Simulation summary

* Ag5As [Cm]: r2SCAN mean Bader charge (Ag) 0.05 e, mean Bader charge (As) -0.25 e
* C14 Os2Zr: r2SCAN electrons per atom (filled shells, Zr 4d) 3.0, band centre from the Fermi level (filled shells, Zr 4d) -2.67 eV, electrons per atom (filled shells, Os 5d) 6.9, band centre from the Fermi level (filled shells, Os 5d) -3.46 eV
* AgKTe3Zr [P21/m, No. 11]: r²SCAN+rVV10 shifted to the HSE06 gap calculated onset above band gap 0.32 eV, onset of direct absorption at 10 per μm 1.58 eV, direct absorption at 589 nm 12 per μm, efficiency of an ideal solar cell 0.5 μm thick by direct absorption 14.7 %
* quaternary Heusler CoMnNiSn [F-43m, No. 216]: r2SCAN mean Bader charge (Mn) 0.61 e, mean Bader charge (Co) -0.28 e, mean Bader charge (Ni) -0.50 e, mean Bader charge (Sn) 0.16 e
* Co2FeV [R-3m, No. 166]: r2SCAN mean Bader basin volume (V) 9.4 Å³, mean Bader basin volume (Fe) 11.9 Å³, mean Bader basin volume (Co) 11.9 Å³
* LaAlV2O8 [P-3m1]: r2SCAN elastic constant (C11) 190 GPa, elastic constant (C12) 107 GPa, elastic constant (C13) 70.5 GPa, elastic constant (C33) 186 GPa, elastic constant (C44) 40.1 GPa, elastic constant (C14) 13.7 GPa
* AuHfInPd [F-43m, No. 216]: r2SCAN bulk modulus 153 GPa
* BPd6Sr2Zn [R-3m, No. 166]: r2SCAN colour CIELAB (L*) 79, colour CIELAB (a*) -1, colour CIELAB (b*) 4, colour CIELAB (C*) 4
* La3ScSn2 [Immm, No. 71]: r2SCAN unscreened plasma energy of free electrons 2.05 eV, least unscreened plasma energy over polarisations 1.65 eV, lowest plasmon 12.41 eV, sunlight absorbed by an opaque piece 51 %, daylight through a 10 nm film 33 %, width of hyperbolic range 0.00 eV
* CN2OY4 [I4/mmm, No. 139]: r2SCAN sunlight absorbed by an opaque piece 72 %, daylight through a 10 nm film 57 %, width of hyperbolic range 0.00 eV, mean interband ε2 from 800 to 2500 nm 7.3
* Ga4NbTi2 [I4/mmm, No. 139]: r2SCAN plasma frequency 3.00 eV, rms Fermi velocity 3.33 ×10⁵ m/s, resistivity times mean free path 20.1 ×10⁻¹⁶ Ω m², lowest plasma frequency 2.52 eV, highest plasma frequency 3.77 eV, resistivity times mean free path along best axis 12.8 ×10⁻¹⁶ Ω m²
* Au2Ba5Ge2 [Cmce, No. 64]: r2SCAN states at Fermi level with spin-orbit coupling 0.76 per eV per atom
* SrPdZn [Pnma]: r2SCAN elastic constant (C11) 83.0 GPa, elastic constant (C12) 38.6 GPa, elastic constant (C13) 41.4 GPa, elastic constant (C22) 96.2 GPa, elastic constant (C23) 56.7 GPa, elastic constant (C33) 82.0 GPa
* CsCu2Mn3Te6 [C2/m, No. 12]: r²SCAN+rVV10 volume 26.8 Å³ per atom
* MgPd6Te [P4/mmm]: r2SCAN states at Fermi level with spin-orbit coupling 0.50 per eV per atom
* IO7Sb5 [P-62c, No. 190]: r²SCAN+rVV10 electrons per atom (filled shells, Sb 5s) 1.5, band centre from the valence band top (filled shells, Sb 5s) -6.32 eV, electrons per atom (filled shells, Sb 5p) 1.6, band centre from the valence band top (filled shells, Sb 5p) -3.77 eV, electrons per atom (filled shells, O 2p) 5.0, band centre from the valence band top (filled shells, O 2p) -3.49 eV
* CoFeNb6 [Pm-3, No. 200]: r2SCAN plasma frequency 2.62 eV, rms Fermi velocity 2.17 ×10⁵ m/s, resistivity times mean free path 17.1 ×10⁻¹⁶ Ω m²
* Li3RbSe2 [C2/m, No. 12]: r2SCAN electrons per atom (filled shells, Rb 4p) 6.0, band centre from the valence band top (filled shells, Rb 4p) -10.56 eV, electrons per atom (filled shells, Se 4p) 5.4, band centre from the valence band top (filled shells, Se 4p) -1.17 eV
* Pd4AuSn [C2/m]: r2SCAN states at Fermi level with spin-orbit coupling 0.39 per eV per atom
* CCdFO3Rb [P-6m2, No. 187]: r2SCAN electrons per atom (filled shells, O 2p) 4.8, band centre from the valence band top (filled shells, O 2p) -3.03 eV, electrons per atom (filled shells, F 2p) 5.8, band centre from the valence band top (filled shells, F 2p) -3.05 eV
* Li2SnTe4U [P2/m, No. 10]: r²SCAN+rVV10 sizes of spin moments (with spin-orbit coupling, U) 2.05 μB
* AsGeW [C2/m, No. 12]: r2SCAN elastic constant (C11) 383 GPa, elastic constant (C12) 81.7 GPa, elastic constant (C13) 76.9 GPa, elastic constant (C22) 246 GPa, elastic constant (C23) 115 GPa, elastic constant (C33) 315 GPa
* AgLa4Ni2 [Cmcm, No. 63]: r2SCAN interband ε2 (3 eV) 12, interband ε2 (5 eV) 4.4
* C14H19CrNO2S2 [P-1, No. 2]: HSE06 calculated band gap 3.50 eV